* tantalum beryllium boride Ta₃BeB₅ (P6̄2m): r2SCAN meta-GGA mass density 11.98 g/cm3, energy above the convex hull of competing phases 16 meV per atom, cohesive energy Ec 7.24 eV/atom, total density of states (TDOS) at EF 0.20 per eV per atom